DFT results

An N atom (bonded to 2 C and Si) of intact adsorbed SiH(NMe2)3 on clean amorphous InGaZnO4 (0.86 nm⁻² coverage) was studied in HSE06 ΔSCF on r2SCAN+rVV10 geometries (remark: not checked against measurements; one small patch, and a learned potential made the glass; at best metastable, as a reacted form is lower; a bond of the surface opens), where its ΔBE(N 1s) vs. N bonded to 2 C and Si in SiH(NMe2)3(g) equals 0.45 eV.